DFT results

compound & space group & theory & empirically estimated Vickers hardness [GPa] & polycrystalline P-wave velocity [km/s] & transverse elastic wave velocity in the polycrystal [km/s] & Debye temperature Θ$_D$ from the average sound velocity [K] & observed \\
\hline
ordered GaSb$_{0.25}$As$_{0.75}$ & P$\bar{4}$3m & GFN1-xTB (tight binding) & 4.107 & 4.251 & 2.303 & 260.6 & - \\
diamond cubic silicon & Fd$\bar{3}$m & MACE-MPA-0 (machine-learned potential) & 7.424 & 8.158 & 4.641 & 561.8 & Knoop hardness = 1150 kgf/mm² (cubic, 298 K), longitudinal speed of sound = 9101 m/s, transverse speed of sound = 5.35 km/s (298 K, isotropic average from elastic moduli), Debye temperature = 647 K (diamond, 0 K) \\
spinel Sn3N4 & Fd-3m & PET-MAD-S 1.6+D3(BJ) (machine-learned potential) & 15.68 & 6.637 & 3.723 & 523.9 & Vickers hardness = 11 GPa (γ, spinel) \\
α-germanium & - & WC & 6.964 & 4.973 & 2.966 & 343.7 & microindentation hardness = 7.644 GPa, longitudinal speed of sound = 5400 m/s, transverse speed of sound = 3.1 km/s (293 K), Debye temperature = 378 K (diamond) \\